DFT results

Task: estimate the r2SCAN+rVV10 result for ordered FrBr0.75Cl0.25 [Pm-3m].
Answer: rms displacement along one axis at 298 K (Fr) 0.208 Å, rms displacement along one axis at 298 K (Br) 0.210 Å and rms displacement along one axis at 298 K (Cl) 0.221 Å

Q: What does r2SCAN+SOC give for HfIn2S3 [P21/m] (remark: The undoped crystal's own electrons and holes change the coefficient by 10 μV/K or more up to 10¹⁹ per cm³ at 300 K, up to 10²⁰ at 600 K and up to 10²⁰ at 900 K, and the second set's often at heavier doping and lower temperature too. Those values, of which some even have their sign reversed, hang on the gap, and on giving electrons and holes the same relaxation time. r2SCAN usually makes a gap too narrow. HSE06 gives these bands a gap of 0.11 eV)?
A: The undoped conductivity over relaxation time (third, 300 K) is 0.36 ×10¹⁸ per Ω m s, the undoped conductivity over relaxation time (third, 600 K) is 1.0 ×10¹⁸ per Ω m s and the undoped conductivity over relaxation time (third, 900 K) is 1.5 ×10¹⁸ per Ω m s.